Computed values

Formula; Space group; Case; Functional; Remark; Result
HfZrN2; Pm; -; DFT-PBE; doubtful: it includes the strain energy of another functional's geometry; formation enthalpy -1.81 eV/atom
Si3Ge2Sn; P3m1; V_Sn^{0} defect, 24-atom supercell, +1% in-plane biaxial strain, (0001)-oriented in the ordered crystal's frame, pure-element reservoirs; MACE-MPA-0 (machine-learned potential); doubtful; formation energy E_f 1.28 eV